First-principles data

(010) β-Ga2O3 hydroxylated to 5.8 bridging and 5.8 terminal OH/nm², surface Ga atom (bonded to 5 O, and to O of the adsorbate; 1.8 Å below the adsorbate-free surface's top heavy atom) beside reacted acetylacetone (enol) (split into C5H7O2 (on Ga) and H (on O)), coverage 0.73 per nm² by r²SCAN+rVV10 (remark: other products may be lower) => length of the shortest gallium–oxygen bond 1.91 Å, distance from Ga to its farthest bonded O neighbor 2.10 Å, surface–adsorbate Ga–O bond length 2.04 Å
amorphous InGaZnO4 with 6.9 OH groups/nm², surface Ga atom (bonded to 3 O, and to N of the adsorbate; 1.4 Å below the adsorbate-free surface's top heavy atom) beside the adsorbed product of the step O-H* + O-Zr(C5H5)(NMe2)2* → (O)2Zr(C5H5)(NMe2)* + HNMe2 (earlier: ZrCp(NMe2)3 binds at O-H and loses NMe2 as HNMe2), coverage 0.86 per nm² by r²SCAN+rVV10 (remark: one small patch, and a learned potential made the glass; the surface is metastable, as it has a lower form; the product may have lower forms) => length of the shortest gallium–oxygen bond 1.79 Å, distance from Ga to its farthest bonded O neighbor 1.97 Å, surface–adsorbate Ga–N bond length 1.92 Å